Simulation summary

Formula	Case	Theory	Result
(Sc, W) co-doped monoclinic Hf₀.₅Zr₀.₅O₂ (P21/c) with 12.5% Sc and 6.25% W on the cation sites	zero stress, one Hf₁₃Zr₁₃Sc₄W₂O₆₄ special quasirandom structure (SQS)	r²SCAN+rVV10	average dynamical charge of Sc, Born (transverse) 4.00 e; average dynamical charge of Hf, Born (transverse) 5.25 e; average dynamical charge of Zr, Born (transverse) 5.27 e; average dynamical charge of W, Born (transverse) 6.69 e; average dynamical charge of O, Born (transverse) -2.59 e
(Sc, V) co-doped monoclinic HfO₂ (P21/c) with 6.25% Sc and 6.25% V on the cation sites	zero stress, one Hf₂₈Sc₂V₂O₆₄ special quasirandom structure (SQS)	r²SCAN+rVV10	average dynamical charge of Sc, Born (transverse) 3.99 e; average dynamical charge of Hf, Born (transverse) 5.19 e; average dynamical charge of V, Born (transverse) 5.61 e; average dynamical charge of O, Born (transverse) -2.57 e